Computed values

Formula; Space group; Functional; Result
TlHgAuTe₂; P2/c, no. 13; r2SCAN+rVV10; ΔEf -0.14 eV per atom
orcelite (Ni₅As₂); -; r²SCAN; first-neighbor distance r(Ni–As) 2.28 angstrom
Fe-langasite Sr₃Fe₃NbSi₂O₁₄; -; r2SCAN+U; "effective mass of holes in the a–b plane 7.0 mₑ; effective mass of holes in the c direction 3.7 mₑ"
Rb₂ZnGeSe₄; I4̄2m, no. 121; r2SCAN+rVV10; "linear pressure coefficient of Eg -53.5 meV/GPa; calculated volumetric deformation potential of the energy gap 1.43 eV; calculated direct-gap volume deformation potential aV 0.37 eV; bulk modulus 26.8 GPa"
Zr₂Ti₃Ni₄; P2₁/c, no. 14; r²SCAN; ΔEf -0.34 eV per atom
Zr₃Al₃C; Fd3̄m, no. 227; r²SCAN; "mean net atomic charge of Zr from Bader analysis 1.36 e; mean net atomic charge of Al from Bader analysis -0.64 e; mean net atomic charge of C from Bader analysis -2.16 e"
Rb₃La₂BiTe₆; C2/m, no. 12; r2SCAN+rVV10; ΔEf -1.40 eV per atom
AgIn₂SbTe₂; Cmc2₁, no. 36; r2SCAN+rVV10; "elastic stiffness C44 11.3 GPa; elastic stiffness C55 10.8 GPa; elastic stiffness C66 13.2 GPa"
Rb₂AgAuCl₆; I4/mmm, no. 139; HSE; calculated electronic band gap 0.83 eV
Ca₅Au₂Bi; I4/mcm, no. 140; r²SCAN; "per-atom electron population of the occupied Au(5d) states 9.8; barycentre of the filled part of the Au 5d band referenced to the Fermi energy -4.95 eV; per-atom electron population of the occupied Bi(6s) states 1.9; barycentre of the filled part of the Bi 6s band referenced to the Fermi energy -11.09 eV; per-atom electron population of the occupied Bi(6p) states 4.9; barycentre of the filled part of the Bi 6p band referenced to the Fermi energy -2.60 eV"
Cu₈Zn₃; C2/m, no. 12; r²SCAN; "unscreened plasma energy of the conduction electrons 9.03 eV; smallest eigenvalue of the unscreened plasma frequency tensor 8.43 eV; lowest plasmon energy 10.55 eV; quasi-static Q_LSPR (−ε1/ε2) at 633 nm 7.6; fraction of incident sunlight absorbed by an opaque specimen 15 %; luminous transmittance of a 10 nm thick film 55 %"
Ba3Ni4In4; I-43m; r²SCAN; "plasma energy ħω_p 2.87 eV; Fermi velocity vF (rms) 3.38 ×10⁵ m/s; ρ0λ product 21.4 ×10⁻¹⁶ Ω m²"